2L SnSe₂ with antiparallel AbC-AcB stacking order (P_⊥ = 4 GPa, sites bottom → top, anions uppercase) was studied in rev-vdW-DF2 (remark: not checked against measurements), where its energy of the valence band top measured from the vacuum level above equals -5.920 eV and its CBM energy referenced to the top-surface vacuum level equals -5.479 eV.